Computed values

| formula | symmetry | system | method | tensile surface stress averaged over directions [N/m] |
|---|---|---|---|---|
| Ba$_3$In$_2$Al$_3$ | P6$_3$/mmc, hexagonal | (10$\bar{1}$0) slab, outermost layer half a layer of Ba, subsurface 2 Al | r2SCAN meta-GGA | 0.1 |